Computed values

Calculations on 2H-WS2 (P63/mmc) with 12.5% of the W atoms replaced by V (2.3×10²¹ cm⁻³) (bulk layered crystal, periodic array of neutral dopants, at the undoped r2SCAN+rVV10 lattice, no spin-orbit coupling) with TASK on r2SCAN+rVV10 geometries (remark: not checked against measurements) yield a shift on doping of the lowest level into which the valence band edge splits (minority spin) of -0.811 eV, a spectral weight of the lowest level into which the valence band edge splits (minority spin) of 10 %, a shift on doping of the second-lowest level into which the valence band edge splits (minority spin) of 0.307 eV and a spectral weight of the second-lowest level into which the valence band edge splits (minority spin) of 89 %.

Calculations on an R-type WSe2 homobilayer with AbA AbA stacking (at +4% biaxial strain, sites lettered from the bottom, anions in capitals) with optB86b-vdW (remark: not checked against measurements; sensitive to the choice of valence shells) yield an energy relative to AbA BcB stacking of 83.67 meV per unit cell and an interlayer spacing between the facing atomic planes of 3.798 Å.

Calculations on C bound to a monovacancy in Co [Fm-3m, #225] (ferromagnetic, C next to 5 Co, including the vacancy's formation, C taken from CH4 with release of H2) with r2SCAN on rescaled RPBE geometries (remark: not checked against measurements; this functional tends to overestimate metals' moments) yield a solution energy (without zero-point energy) of 4.31 eV and a solution energy (with zero-point energy from RPBE) of 3.74 eV.

Calculations on the gas-phase reaction Si(OCH3)3(CH2CH2CH3) + SiF(OSiH3)3 → SiF(OCH3)2(CH2CH2CH3) + Si(OCH3)(OSiH3)3 (second reactant: a molecular model of a fluoride; surface modeled: silica) with PBE0-D3(BJ)//ωB97X-D3(BJ) (remark: not checked against measurements) yield a reaction enthalpy at 298 K of -9.4 kJ/mol.

Calculations on the impurity-diffusion jump of one molybdenum atom into a neighboring iridium vacancy in Ir [Fm-3m, #225] (2.72 Å jump with fractional vector 0, 0.5, 0.5) with DFT-PBEsol (remark: not checked against measurements; not relaxed in its magnetic state) yield an energy barrier of 2.94 eV.

With HSE06+rVV10 on r2SCAN+rVV10 geometries, we obtain for one Ni atom on free-standing monolayer h-BN with a six-atom hole (one ring) whose 6 rim atoms each carry one H (remark: the same calculation in r2SCAN+rVV10 missed its lab check; the atom pulls one of the sheet's from its place) a binding energy (at its deepest site, against the free atom, positive if bound) of 0.77 eV, an energy relative to the free atom (at the transition state for passing through) of -0.19 eV, an energy relative to an adatom on the pristine sheet (at its deepest site) of -0.54 eV and an energy relative to an adatom on the pristine sheet (at the transition state for passing through) of 0.04 eV.

With DFT-r2SCAN, we obtain for an O atom (bonded to 1 In and 2 Zn; 2.85 Å from the defect) at interstitial H (charge +1; as a hydroxyl; nearest metals In at 2.8 Å, Zn at 2.9 Å, In at 3.0 Å, Zn at 3.0 Å and In at 3.1 Å) in InGaZnO4 in a low-density amorphous state at 5.24 g/cm³ (remark: such values missed their lab check; a learned potential made the glass; includes a lasting rearrangement of the glass) a quadrupole coupling C_Q of ¹⁷O of 5.24 MHz and a field-gradient asymmetry η of 0.37.

With rev-vdW-DF2, we obtain for Mo(N(CH3)2)4 adsorbed on Mo(110) (remark: some starts fell apart, so it may be short-lived) a shortest bond from adsorbate Mo to surface Mo of 2.58 Å, a shortest bond from adsorbate N to surface Mo of 2.17 Å, a longest Mo-N bond length within the adsorbate of 2.36 Å, a longest C-N bond length within the adsorbate of 1.48 Å and a Mo-C bond length within the adsorbate of 2.67 Å.

Calculations on AP-stacked bilayer HfSe2 along the sliding path from AbC AcB to AbC BaC (at -4% biaxial strain, sites lettered from the bottom, anions in capitals) with DFT (LDA) (remark: not checked against measurements; rough, as the gap is nearly or fully closed; the LDA lacks long-range dispersion) yield an interlayer binding energy of 13.64 meV/Å².

With PBEsol on r2SCAN+rVV10 geometries, we obtain for an orthorhombic (Pca2_1) Hf0.5Zr0.5O2(001) ferroelectric capacitor with W(110) electrodes at zero bias (8 cation planes thick, ordered alloy, bcc W strained to fit the film, abrupt single-domain model, polarization counted from cubic fluorite) (remark: the same calculation in r2SCAN+rVV10 missed its lab check; includes any change in the interface's bonding) a change in the electron barrier on polarization switching (pointing away from the electrode minus toward it) of -0.24 eV.

Calculations on gaseous MoOClI (name: chloroiodooxomolybdenum) with r2SCAN-D4//ωB97X-D3(BJ) (remark: not checked against measurements) yield a vertical ionization energy of 8.75 eV, an adiabatic ionization energy of 8.65 eV and an adiabatic electron affinity of 2.00 eV.

With PBE0-D3(BJ), we obtain for the gas-phase reaction Ti(OMe)4(OH2) → Ti(OMe)4 + H2O a Ti-O distance to the leaving ligand in the reactant of 2.386 Å, a total Wiberg-Mayer bond order to the leaving ligand of 0.17, a relaxed force constant of the bond that breaks of 28 N/m, a Bader charge on the leaving ligand in the reactant of 0.03 e and an electronic dissociation energy to unrelaxed fragments of 61 kJ/mol.

Calculations on P_1 on Cu(100) with RPBE (remark: not checked against measurements) yield an adsorption energy from the free atom (negative if bound) of -4.046 eV.

Calculations on atomic O adsorbed on α-cristobalite SiO2(101) with 4.9 F per nm² (coverage 0.61 per nm²) with r2SCAN+rVV10 (remark: a bond of the surface opens) yield a shortest bond from adsorbate O to surface Si of 1.65 Å and a shortest bond from adsorbate O to surface O of 1.49 Å.

Calculations on tetragonal (P42/nmc) HfO2 with uncompensated vacancies on 3.12% of the O sites (stress-free, Hf32O62 cell) with DFT-HSE06 (remark: not checked against measurements) yield a calculated band gap (counting any defect levels) of 2.18 eV.

With B2GP-PLYP-D3(BJ)//ωB97X-D3(BJ), we obtain for the gas-phase dissociative ionization e⁻ + BF2(NH2) → BF(NH2)⁺ + F + 2 e⁻ (remark: not checked against measurements) a thermochemical threshold energy at 0 K of 14.42 eV.

Calculations on conversion of the ring substituent CH(CH2)(CH3) to CH(CH2)2 in adsorbed cyclo[C(CH(CH2)(CH3))CHCC(CH3)(O)CHCH], with release of H* onto Ru(10-15) with harmonic transition-state theory on optB88-vdW//rev-vdW-DF2 (remark: the same calculation in rev-vdW-DF2 missed its lab check on barriers) yield a log10 of the forward rate constant in s⁻¹ (200 °C) of 4.3, a log10 of the forward rate constant in s⁻¹ (300 °C) of 5.8, a log10 of the forward rate constant in s⁻¹ (400 °C) of 6.8 and a log10 of the backward rate constant in s⁻¹ (300 °C, per site at unit coverages) of 6.0.

Calculations on the decomposition of surface-bound Al(CH3)2Br to surface-bound Al(CH3)Br and CH3 on aluminum-terminated Al3Ta(110) with optB88-vdW//rev-vdW-DF2 (remark: the same calculation in rev-vdW-DF2 missed its lab check; no saddle was found on the path; the top lies below the separated reactants or products) yield an energy of the proposed path's top above the adsorbed reactant of 0.01 eV and an energy of the proposed path's top relative to the gas-phase reactant of -1.51 eV.

With r2SCAN-D4//ωB97X-D3(BJ), we obtain for the reactant complex of the gas-phase oxygen transfer Ir(C2H4)Cp + N2O → IrO(C2H4)Cp + N2 (singlet) (remark: not checked against measurements) an enthalpy at 298 K relative to the separated reactants of -97.7 kJ/mol.

With r2SCAN+rVV10, we obtain for the reaction CCTBA → CO* + C11H10Co2O5* (dissociative adsorption) on clean (0001) facet of α-phase Al2O3 (1.37 nm² cell) (remark: this method missed its lab check on barriers; a lower path may exist; a more strongly bound state lies off this path) an activation barrier (from the adsorbed state) of 1.79 eV and an overall barrier (largest rise from any state to a later one) of 1.79 eV.

With DFT-HSE06, we obtain for an O atom (bonded to 1 H at 0.99 Å, 2 Zn at 2.03 to 2.06 Å and 1 In at 2.23 Å; bonded to the added H; 3.0 Å into the amorphous InGaZnO4 from the interface) at interstitial H (charge +1; 2.2 Å into the amorphous InGaZnO4 from the interface) in a stack of Al2O3 on InGaZnO4 (both amorphous) (remark: one small model of the interface; includes a wider rearrangement of the stack) an intrinsic-atomic-orbital (IAO) charge of O (ground state) of -0.96 e.

With scalar-relativistic ωB97M-V, we obtain for an isolated pair of neutral Li and Si atoms (lowest electronic state found, spin-unrestricted) (remark: unlike r2SCAN's) a net number of unpaired spins (1.4 Å apart) of 1.

With r2SCAN on HSE06 geometries, we obtain for a hafnium–oxygen divacancy (Vac(Hf)–Vac(O)) in HfO2 [Pca2_1, #29] (charge -3, spin 1/2, on the O site with 3 Hf at a mean 2.10 Å, about C1 symmetry, nucleus: Hf with 6 O at 2.02 to 2.24 Å, with the most spin) (remark: hardly checked against measurements for such a metal; the electron may be partly the host's own; the orbital term is left out, and may be large; the isotropic part lacks core polarization) an isotropic ¹⁷⁷Hf hyperfine coupling a of 238 MHz and an axial ¹⁷⁷Hf hyperfine coupling b (A∥ = a + 2b) of 9.69 MHz.

With DFT-HSE06, we obtain for an O vacancy in amorphous In-Ga-Zn oxide (In:Ga:Zn = 1:1:4) (mean over 3 sites with 1 In + 3 Zn around the O site) (remark: a learned potential made the glass; probably too shallow; leaves out levels buried in the valence band; some of its traps are shallow in r2SCAN, and may ionise in a larger cell) a filled Kohn-Sham defect level relative to the conduction band minimum (charge 0) of -1.40 eV.

Calculations on the reaction O-H* + Ru(EtCp)2 → O-Ru(EtCp)* + EtCpH (Ru(EtCp)2 = bis(ethylcyclopentadienyl)ruthenium) at a full inhibitor layer of aniline (bound by aniline + OH* → C6H6N* + H2O; 2.7 per nm²), less one molecule per cell, on amorphous TiO2 with 4.1 OH per nm² (1.46 nm² cell, gas at 10 Pa) with transition-state theory on rev-vdW-DF2//r2SCAN+rVV10 (remark: not checked against measurements; an unconfirmed saddle; one patch of a glass that a learned potential made; the separated products may be too high; with estimated vibrations) yield a log10 of the net rate per site in s⁻¹, ignoring competing reactions (150 °C) of -10.6, a log10 of the net rate per site in s⁻¹, ignoring competing reactions (250 °C) of -8.6 and a log10 of the net rate per site in s⁻¹, ignoring competing reactions (350 °C) of -7.3.

Calculations on a C dangling bond (backed by three Si, a C adatom over a second-layer C) near the interface of nitrided SiO2 on the polar faces of 4H-SiC (0.5 Å into the amorphous SiO2 from interface 1, the Si face, (0001), of 4H-SiC against nitrided SiO2, total charge +1, reaction: C-H + H in a bond of the channel → bare C + H2) with DFT-r2SCAN (remark: one path at one site in one model; the bonds that change differ from those named; an end point may not be fully relaxed; the same calculation in HSE06 missed its lab check) yield an energy of the initial state relative to the neutral dangling bond alone, H2 in the gas and a hole at the valence edge of 4H-SiC of -1.90 eV.

Calculations on a Hf atom (bonded to 4 O at 1.94 to 2.08 Å and 1 F at 2.06 Å; bonded to the added F; 3.4 Å into the monoclinic HfO2(010) from the electrode's outer plane) at interstitial F (2.0 Å into the monoclinic HfO2(010) from the electrode's outer plane) in a stack of TiN(001)/m-HfO2(010)/TiN(001) stack with LAK ΔSCF on r2SCAN geometries (remark: atoms' shifts narrowly missed their lab check; one small model of the interface; the stack has a lower, rebuilt form; includes a wider rearrangement of the stack; atoms move off their sites; a final state screened by an electron from the metal, up to 1 eV under the poorly screened one; the oxide's binding energies are probably too high) yield a difference of the Hf 4f binding energy from that of gaseous HfF4 (the solid's counted from the Fermi level, and the gas's from the vacuum level) of -7.85 eV.

With transition-state theory on r2SCAN+rVV10 (no better than guessing on published processes), we obtain for the initial uptake of bis(cyclopentadienyl)dihydridomolybdenum after the inhibitor bis(dimethylamino)dimethylsilane (100 Pa; a full layer wherever it stays) on clean Mo(110) vs. a-Si3N4 bearing 4.3 NH2/nm² and 4.3 NH/nm² (precursor at 10 Pa) (remark: this method missed its lab check on sticking probabilities; first steps on ideal surfaces, not a film's selectivity; one patch of a glass that a learned potential made; the slab has a lower form; this approach missed its lab check on selectivity; uptake on Mo(110) is rough) a log10 of the uptake rate on Mo(110) over that on Si3N4 (150 °C) of 8.8, a log10 of the uptake rate on Mo(110) over that on Si3N4 (250 °C) of 7.2 and a log10 of the uptake rate on Mo(110) over that on Si3N4 (350 °C) of 6.2.

Calculations on SiCl3F adsorbed on the Si-terminated Mo5Si3(110) surface with rev-vdW-DF2 yield a F-Si bond length within the adsorbate of 1.59 Å and a Si-Cl bond length within the adsorbate of 2.03 Å.

Calculations on near-interfacial V_O defect with one S atom added, a-SiO2 on a-InGaZnO4, model #2 (1.7 Å into the amorphous SiO2 from interface 1) with DFT-HSE06 (remark: one site in one model) yield a net spin moment (charge state 0) of 0.00 μB, a length of the S atom's shortest bond, to Si (charge state 0) of 2.093 Å and an intrinsic atomic orbital (IAO) charge of the S atom (charge state 0) of -0.44 e.

With HSE06 (partly with r2SCAN force constants) + T-matrix and Boltzmann transport, we obtain for aluminum incorporated on the indium sublattice in bixbyite In2O3 [Ia-3, #206] (S6-symmetric In site, neutral, 1e20 defects/cm³) (remark: the same calculation in r2SCAN missed its lab check) a reduction of the lattice thermal conductivity at 300 K of 5.1 % and an added thermal resistivity at 300 K of 4.2 m K/kW.

With r2SCAN+rVV10, we obtain for a Br atom (bonded to In of the surface) of reacted HBr (split into Br (on In) and H (on P)) on pristine InP (110) facet (coverage 0.68 per nm²) (remark: other products may be lower) a bond length Br-In (to the surface) of 2.57 Å and a height above the adsorbate-free surface's top heavy atom of 1.6 Å.